formula & space group & system & method & remark & result \\
\hline
P21/c HfO2 with 12.5% of the cations replaced by B, charge-balanced by O vacancies at 3.12% site concentration & - & no applied stress, one SQS realization with cell contents Hf28B4O62 & DFT (r2SCAN) & not checked against measurements & mean optical dielectric constant 4.25 \\
hexagonal palladium silicide & P-62m, #189 & oxygen trapped by the palladium vacancy, the lowest of the inequivalent Pd sites, O next to 2 Si, including the vacancy's formation, O taken from H2O with release of H2, removed Pd referred to the pure element & DFT (r2SCAN) & not checked against measurements; the whole cell distorts, so it may depend much on the cell's size & dissolution energy neglecting zero-point vibrations 2.33 eV; solution energy E_sol including zero-point energy 2.11 eV \\
wet-etch reaction in which HCl in water breaks the Si-Si bond of silicon modeled as a Si(OH)3-SiH3 cluster & - & direct reaction with 1 M pre-associated etchant without forming an adduct, 3 extra explicit solvent waters & ωB97M-V/SMD//B3LYP-D4 & this method missed its lab check & E_elec(RC) rel. to isolated reactants -46.8 kJ/mol; electronic energy of the transition state relative to the separated reactants (Si-Cl forms, Si-Si breaks and 2 H transfers) 75.6 kJ/mol; ΔE_elec of the product complex vs. separated reactants -114.2 kJ/mol \\
NH2O⁻-mediated cleavage of the Si-O bond of Si(OH)3-OH in water & - & associative pathway, 3 additional explicit waters, etchant concentration 1 mol/L & ωB97M-V/C-PCM//B3LYP-D4 & this method missed its lab check; the change with temperature is unreliable & lg(k/s⁻¹) per bond from Eyring theory at 80 °C and c(etchant) = 1 mol/L 2.3 \\
4H-silicon carbide & - & H–Si complex (H_i–Si_C), 4H polytype, charge 0, spin 1/2, on the hexagonal site of C, about Cs symmetry, nucleus: Si with 3 C at 1.85 to 1.88 Å and 1 Si at 2.19 Å, 3.81 Å from the atom with the most spin & hybrid DFT (HSE06) & this charge is never the stable one; the isotropic part lacks core polarization & ²⁹Si A-tensor principal component of least magnitude -116 MHz; ²⁹Si principal hyperfine coupling constant (intermediate in magnitude) -117 MHz; ²⁹Si principal hyperfine coupling constant of largest magnitude -186 MHz \\
H atom transfer from adsorbed CH2CHCH2 to the Si-terminated CoSi2(111) surface, leaving CH2CHCH* & - & - & RPBE//rev-vdW-DF2 & not checked against measurements & energy change of the surface reaction, each species adsorbed on its own 0.02 eV \\
Cu(111) (clean surface) & - & isopropoxodimethylaluminium adsorbed on a full inhibitor layer of acetic acid (bound by AcOH → C2H3O2* + ½ H2; 6.7 per nm²), surface cell area 1.48 nm² & transition-state theory on optB88-vdW//r2SCAN+rVV10 & not checked against measurements; the inhibitors move aside, over an unknown barrier; with estimated vibrations & Arrhenius activation energy of molecular desorption at 250 °C 0.66 eV; common logarithm of k_des in s⁻¹ for the molecularly adsorbed species leaving intact at 150 °C 11.0; common logarithm of k_des in s⁻¹ for the molecularly adsorbed species leaving intact at 250 °C 12.5 \\
gas-phase dissociative electron attachment e⁻ + SiMe2(NMe2) → SiMe2 + NMe2⁻ & - & - & r2SCAN-D4//ωB97X-D3(BJ) & not checked against measurements & thermochemical reaction threshold ΔE(0 K) 2.58 eV \\
Cu2O(100) with 5.6 bridging OH per nm² (a model of copper's native oxide) & - & HfCl4 adsorbed on a full inhibitor layer of aniline (bound by aniline + OH* → C6H6N* + H2O; 4.2 per nm²), less one molecule per cell,, 1.43 nm² cell & transition-state theory on r2SCAN+rVV10 & not checked against measurements; with estimated vibrations & Arrhenius activation energy of molecular desorption at 250 °C 1.39 eV; log₁₀ of the Arrhenius prefactor for desorption of the intact molecule, in s⁻¹, at 250 °C 17.2; common logarithm of k_des in s⁻¹ for the molecularly adsorbed species leaving intact at 150 °C 0.7; common logarithm of k_des in s⁻¹ for the molecularly adsorbed species leaving intact at 250 °C 3.9; common logarithm of k_des in s⁻¹ for the molecularly adsorbed species leaving intact at 350 °C 6.0 \\
gaseous GeH3(NCO) & - & name: (isocyanato)germane & ωB97M-V//ωB97X-D3(BJ) & not checked against measurements & vertical ionisation energy (VIE) 10.75 eV; adiabatic ionisation potential (AIP) 10.38 eV; adiabatic electron affinity Eea 0.00 eV; E(neutral) − E(anion) at the anion's equilibrium geometry 2.18 eV \\
formation of cyclo[CH2CH2CH2CH2CH2CH2CHCH]* and H* from cyclo[CH2CH2CH2CH2CH2CH2CH2CH]* on the Si termination of IrSi(011) (lattice constants b < a < c) & - & - & RPBE//rev-vdW-DF2 & not checked against measurements & energy change of the surface reaction, each species adsorbed on its own 0.52 eV \\
loss of one I atom from adsorbed CH3I to the Co(0001) surface, leaving CH3* and I* & - & - & RPBE//rev-vdW-DF2 & - & transition-state energy relative to the adsorbed reactant 0.36 eV; TS energy vs. gas-phase reactant 0.21 eV \\